rev-vdW-DF2 with HSE06 band edges gives the point defect Ta$_{Al}$ in GaAl$_3$P$_4$ [P$\bar{4}$3m, no. 215] (an ordered alloy, with the pure elements as reservoirs) (remark: not checked against measurements) a formation energy with the Fermi level at midgap of 2.69 eV and a favoured charge state with the Fermi energy at the middle of the band gap of 1 e. r²SCAN+rVV10 with HSE06 band edges predicts that the point defect Bi$_{Te}$ in Mg$_3$CdTe$_4$ [P$\bar{4}$3m, no. 215] (an ordered alloy, with the pure elements as reservoirs) (remark: not checked against measurements) has a formation energy with the Fermi level at midgap of 2.53 eV and a favoured charge state with the Fermi energy at the middle of the band gap of -1 e. hybrid DFT (HSE06) predicts that the point defect P$_{As}$ in Al$_8$SbAs$_7$ [F$\bar{4}$3m, no. 216] (an ordered alloy, on the 24g site with 4 Al neighbours at a mean 2.47 Å, with the pure elements as reservoirs) (remark: not checked against measurements) has a formation energy with the Fermi level at midgap of -0.16 eV, a favoured charge state with the Fermi energy at the middle of the band gap of 0.00 e and a formation energy in the 0 charge state with the Fermi level at the valence band maximum of -0.16 eV. rev-vdW-DF2 with HSE06 band edges gives the point defect Sr$_{Pb}$ in galena (PbS) (with the pure elements as reservoirs) (remark: not checked against measurements) a formation energy with the Fermi level at midgap of -3.35 eV and a favoured charge state with the Fermi energy at the middle of the band gap of 0.00 e. hybrid DFT (HSE06) gives the point defect Mg$_{i}$ in Ge$_4$Se$_3$S [P$\bar{1}$, no. 2] (an ordered alloy, with the pure elements as reservoirs) (remark: a lower state may be missing; not checked against measurements) a formation energy with the Fermi level at midgap of 0.03 eV, a favoured charge state with the Fermi energy at the middle of the band gap of 2 e and a formation energy in the +2 charge state with the Fermi level at the valence band maximum of -1.44 eV.